First-principles data

With AM05, we obtain for Sc6Ir5 (space group Immm) (remark: doubtful: it includes the strain energy of another functional's geometry) an E_f of -0.88 eV/atom. Calculations on trigonal Ba5Ta2Nb2O15 (space group P3m1, #156) with DFT-r2SCAN yield an E_f of -3.31 eV/atom.